Computed values

We ran B2GP-PLYP-D3(BJ)//ωB97X-D3(BJ) on the dissociation of CHFBrI into CFBrI and H in the gas phase (remark: not checked against measurements) and found that its bond dissociation energy at 0 K is 3.96 eV. We ran B2GP-PLYP-D3(BJ)//ωB97X-D3(BJ) on the gas-phase dissociation OsOCl → OsO + Cl (remark: not checked against measurements; a ground state's spin is unsure; lacks the spin-orbit correction) and found that its bond dissociation energy at 0 K is 4.53 eV. We ran CCSD(T)//ωB97X-D3(BJ) on the gas-phase dissociation CoCp(CO) → CoCp + CO (remark: not checked against measurements; some of this molecule's thresholds have a large triples correction) and found that its bond dissociation energy at 0 K is 2.03 eV. We ran B2GP-PLYP-D3(BJ)//ωB97X-D3(BJ) on the dissociation of TaHF<sub>2</sub> into TaF<sub>2</sub> and H in the gas phase (remark: not checked against measurements; a ground state's spin is unsure) and found that its bond dissociation energy at 0 K is 3.10 eV. We ran PBE0-D3(BJ)//ωB97X-D3(BJ) on the gas-phase dissociation n-C3F7OCF=CF2 → n-C3F7 + CF2CFO (parent molecule: perfluoro(propyl vinyl ether)) (remark: not checked against measurements) and found that its bond dissociation energy at 0 K is 1.90 eV. We ran r2SCAN-D4//ωB97X-D3(BJ) on the dissociation of PbOF into PbO and F in the gas phase (remark: not checked against measurements) and found that its bond dissociation energy at 0 K is 2.98 eV. When the gas-phase dissociation isoprene → CH3C(CH2)CCH2 + H (parent molecule: 2-methyl-1,3-butadiene) is calculated with r2SCAN-D4//ωB97X-D3(BJ) (remark: not checked against measurements), the bond dissociation energy at 0 K is 3.99 eV. When the gas-phase dissociation Hf(NH2)(NMe2)2 → Hf(NH2)(NMe2) + NMe2 is calculated with B2GP-PLYP-D3(BJ)//ωB97X-D3(BJ) (remark: not checked against measurements), the bond dissociation energy at 0 K is 3.82 eV.